DFT results

We ran r2SCAN+U on monoclinic Ag3MnO4 in C2/c, no. 15 and found that its modulus of elasticity in shear is 12.3 GPa, its Young's modulus is 35.0 GPa, its Poisson's ratio σ is 0.42, its mass per unit volume is 6.44 g/cm3, its K is 68.5 GPa and its universal elastic anisotropy (AU) is 1.6. When C24H16F4I2N2 in P-1 is calculated with r2SCAN+rVV10, the modulus of elasticity in shear is 7.3 GPa, the Young's modulus is 19.0 GPa, the Poisson's ratio σ is 0.31, the mass per unit volume is 2.09 g/cm3, the K is 11.8 GPa and the universal elastic anisotropy (AU) is 24. When triclinic Cr3Mn3Nb2O16 in P1, no. 1 is calculated with r2SCAN+U, the modulus of elasticity in shear is 68.6 GPa, the Young's modulus is 175 GPa, the Poisson's ratio σ is 0.28, the mass per unit volume is 4.74 g/cm3, the K is 131 GPa and the universal elastic anisotropy (AU) is 0.23. We ran r2SCAN+U on orthorhombic MgNiO3 in Pnma, no. 62 and found that its modulus of elasticity in shear is 116 GPa, its Young's modulus is 293 GPa, its Poisson's ratio σ is 0.26, its mass per unit volume is 4.96 g/cm3, its K is 203 GPa and its universal elastic anisotropy (AU) is 0.26. When tetragonal GePd5Ti in P4/mmm, no. 123 is calculated with DFT-r2SCAN, the modulus of elasticity in shear is 72.2 GPa, the Young's modulus is 191 GPa, the Poisson's ratio σ is 0.32, the mass per unit volume is 10.1 g/cm3, the K is 178 GPa and the universal elastic anisotropy (AU) is 0.28. When tetragonal MnO4Zn3 in I-42m, no. 121 is calculated with r2SCAN+U, the modulus of elasticity in shear is 35.6 GPa, the Young's modulus is 98.5 GPa, the Poisson's ratio σ is 0.38, the mass per unit volume is 5.36 g/cm3, the K is 142 GPa and the universal elastic anisotropy (AU) is 1.9. We ran DFT-r2SCAN on tetragonal CaGe4Ir4Y in P4/mmm, no. 123 and found that its modulus of elasticity in shear is 80.7 GPa, its Young's modulus is 205 GPa, its Poisson's ratio σ is 0.27, its mass per unit volume is 11.1 g/cm3, its K is 147 GPa and its universal elastic anisotropy (AU) is 0.15. We ran DFT-r2SCAN on Sc9Mg3O2 in P-3m1 and found that its modulus of elasticity in shear is 49.8 GPa, its Young's modulus is 122 GPa, its Poisson's ratio σ is 0.22, its mass per unit volume is 3.04 g/cm3, its K is 72.5 GPa and its universal elastic anisotropy (AU) is 0.62.